Calculated properties

Q: What does DFT (PBEsol) give for the (001) surface of YbBr2 in Pnnm (10.6 Å film) (remark: 4f levels left out)?
A: The computed smallest direct gap is 4.244 eV.

Task: estimate the DFT (PBEsol) result for Ag_Ni (11-fold site) in Ni₅Si₂ in #10 (1 in 20).
Answer: ΔE_sub 1.40 eV

Task: estimate the hybrid DFT (HSE06) result for the (001) La₂Sb surface in #62 (21.0 Å film) (remark: doubtful: it includes the strain energy of another functional's geometry).
Answer: surface energy 0.83 J/m^2

Q: What does BEEF-vdW give for the (100) Sr₄PbSe₅ surface in #87 (4.9 Å film)?
A: The electron affinity (EA) is 3.49 eV.

Q: What does hybrid DFT (HSE06) give for the (100) Cd₅S₂Se₃ surface in #44 (6.3 Å film)?
A: The computed bandgap energy is 2.49 eV.

Q: What does HSE06+D3(BJ) give for a 2D form of Nb₂Sn₃S₆Se₄ in #8 (1 layer)?
A: The computed smallest direct gap is 0.680 eV.

Q: What does DFT (r2SCAN) give for Sr_Y (site 1 of 2) in Y₆PAs₅ in #12 (1 in 18)?
A: The ΔE_sub is 1.68 eV.

Task: estimate the DFT-LDA result for Sc₂RuBi in #123 (remark: doubtful: it includes the strain energy of another functional's geometry).
Answer: ΔEf -0.55 eV/atom

Q: What does r2SCAN+D3(BJ) give for the (100) Rb₂TiCl₄Br₂ surface in #139 (10.7 Å film)?
A: The electron affinity (EA) is 4.91 eV.

Q: What does hybrid DFT (HSE06) give for the (110) Zr₂Ti₂CrN₅ surface in #139 (6.6 Å film)?
A: The net magnetic moment μ is 0.33 μB per atom.

Task: estimate the DD-RSH-CAM result for MgCd₃Se₄ in #156.
Answer: computed widest band gap in the vicinity of the Fermi level 2.426 eV and computed gap between the highest occupied and lowest unoccupied levels 2.426 eV

Q: What does MVS give for Bi_Ge (site 1 of 2) in hexagonal Pd₂Ge (11.1% Bi)?
A: The D(E) averaged from about 0.4 eV below to about 0.4 eV above EF is 0.212 states/eV per atom.

Q: What does DFT (PBEsol) give for CaLaPTe in #160?
A: The electron effective mass is 0.36 m_0.

Task: estimate the hybrid DFT (HSE06) result for a (110) film of Hf2Au3 (about 7 Å thick, with Cu for the outermost Au).
Answer: computed bandgap energy 0.00 eV

In the lab, CdSiAs2 (I-42d) shows a band gap of 1.51 eV (chalcopyrite).
Q: What does DD-PBE0 give for chalcopyrite cadmium silicon arsenide?
A: The computed widest band gap in the vicinity of the Fermi level is 0.993 eV and the computed gap between the highest occupied and lowest unoccupied levels is 0.993 eV.

Task: estimate the TASK result for ErAl₃B₄O₁₂ in #155.
Answer: highest spin moment of any atom 2.881 μ_B

Q: What does DFT (PBEsol) give for the (010) La₂AlSi surface in #26 (12.1 Å film)?
A: The vacuum work function is 3.36 eV.

Task: estimate the WC result for the (001) surface of Ge2Si3 in C2/c (9.3 Å film, hydrogen-capped).
Answer: ionisation energy 4.75 eV

Task: estimate the DFT (PBEsol) result for TaSn₂ in #140.
Answer: D(E) averaged from about 0.4 eV below to about 0.4 eV above EF 0.578 states/eV per atom

Task: estimate the PET-OMat-S (machine-learned potential) result for the (001) YRuSn₂ surface in #63 (3.7 Å film).
Answer: surface energy 1.14 J/m^2

Q: What does DFT (r2SCAN) give for LaIrAuAl5 in Imm2?
A: The D(E) averaged from about 0.2 eV below to about 0.2 eV above EF is 0.296 states/eV per atom.

Task: estimate the BEEF-vdW result for LaY₂Fe₂Ni₇ in #5 (remark: doubtful: it includes the strain energy of another functional's geometry).
Answer: ΔEf -0.29 eV/atom

Task: estimate the DFT (r2SCAN) result for Te_As⁰ in Pd₇ZnAs₂Te₂ in #139 (24-atom cell).
Answer: average outward relaxation of the first-neighbor shell around the defect 0.108 angstrom and max. displacement of host atoms 0.291 angstrom

Q: What does DD-RSH-CAM give for Hg_Cd (site 1 of 6) in Cd₈S₅SeTe₂ in #25 (1 in 16)?
A: The computed widest band gap in the vicinity of the Fermi level is 1.569 eV and the computed gap between the highest occupied and lowest unoccupied levels is 1.569 eV.

Task: estimate the hybrid DFT (HSE06) result for V substituting for Pb in CaPbF6 in Fm-3m (1 in 4).
Answer: computed gap between the highest occupied and lowest unoccupied levels 3.142 eV, net spin magnetisation per cell 1 μ_B and highest spin moment of any atom 0.962 μ_B

Q: What does hybrid DFT (HSE06) give for the (110) MnIrCoAl surface in #216 (6.2 Å film) (remark: doubtful: it includes the strain energy of another functional's geometry)?
A: The surface energy is 1.98 J/m^2.

Task: estimate the HISS result for the (112̄0) CoAl₅ surface in #164 (8.4 Å film).
Answer: computed bandgap energy 0.00 eV

Task: estimate the DFT (r2SCAN) result for a neutral Ga-on-As antisite (site 1 of 2) in Ga6NP3As2 in Pm (24-atom cell).
Answer: computed gap between the highest occupied and lowest unoccupied levels 0.000 eV

Q: What does hybrid DFT (HSE06) give for V_In⁰ (5-fold site) in BaAuIn₃ in #107 (25-atom cell, from the pure elements) (remark: doubtful: it includes the strain energy of another functional's geometry)?
A: The E_f is 1.33 eV.

Q: What does MVS give for a (0001)-oriented film of Cu₂Sn₃ (about 13 Å thick)?
A: The D(E) averaged from about 0.2 eV below to about 0.2 eV above EF is 0.470 states/eV per atom.

Task: estimate the hybrid DFT (HSE06) result for the (11-20) surface of Hf2ZrSiC4 in P3m1 (7.0 Å film).
Answer: computed smallest direct gap 1.596 eV

Task: estimate the rev-vdW-DF2 result for Sn_Pt⁰ (site 4 of 4) in Pt₉ZnSn₂ in #123 (24-atom cell).
Answer: D(E) averaged from about 0.4 eV below to about 0.4 eV above EF 0.322 states/eV per atom